DFT results

[DD-RSH-CAM] ordered Hf₀.₅Zr₀.₅O₂ in P2₁, H substituting for O (H_O), ordered alloy, Wyckoff position 2a, neighbors: 2 Zr + 1 Hf + 1 O, mean distance 2.21 Å (remark: the carriers may be the host's own; a further charge may be stable; this method missed its lab check): highest stable charge q = 1 e, minimum stable charge q_min = -1 e
[HSE06] 4H-SiC, Ti substituting for C (Ti_C), 2b site, CN = 4 (Si), d_avg = 1.88 Å (remark: a charge may not be stable; this method missed its lab check): highest stable charge q = 3 e
[DD-RSH-CAM] zinc-blende ZnSe in F4̄3m, Al substituting for Zn (Al_Zn) (remark: this method missed its lab check): highest stable charge q = 1 e, minimum stable charge q_min = 0.00 e
[DD-RSH-CAM] B1 MgO, S substituting for O (S_O) (remark: a further charge may be stable): highest stable charge q = 4 e, minimum stable charge q_min = 0.00 e
[HSE06] h-BN in P63/mmc, Ti on B's site (remark: this method missed its lab check): highest stable charge q = 1 e, minimum stable charge q_min = -1 e
[HSE06] zinc-blende GaAs, interstitial O atom (Oᵢ) (remark: a lower state may be missing; a further charge may be stable; a charge may not be stable; this method missed its lab check): highest stable charge q = 0.00 e, minimum stable charge q_min = -2 e
[HSE06] zinc-blende GaSb in F-43m, Si on Sb's site (remark: not checked against measurements): highest stable charge q = 0.00 e, minimum stable charge q_min = -1 e
[r2SCAN+rVV10 with HSE06 band edges] 3R-MoS₂ in R3m, Ge substituting for S (Ge_S), Wyckoff 3a site, 3-fold coordinated by Mo, mean neighbour distance 2.40 Å: highest stable charge q = 0.00 e, minimum stable charge q_min = -2 e
[r2SCAN with HSE06 band edges] zinc-blende Ge₀.₅Si₀.₅ in F4̄3m, interstitial Mn atom (Mnᵢ) (remark: a lower state may be missing; a charge may not be stable): highest stable charge q = 2 e
[HSE06] cassiterite (SnO₂), As substituting for Sn (As_Sn) (remark: this method missed its lab check): highest stable charge q = 1 e, minimum stable charge q_min = 0.00 e
[HSE06] rhombohedral AlF₃, As substituting for F (As_F) (remark: a further charge may be stable): highest stable charge q = 4 e, minimum stable charge q_min = -2 e
[DD-RSH-CAM] ordered In₀.₁₂₅Al₀.₈₇₅N in Cm, Ni substituting for In (Ni_In), ordered alloy (remark: this method missed its lab check): highest stable charge q = 1 e, minimum stable charge q_min = -1 e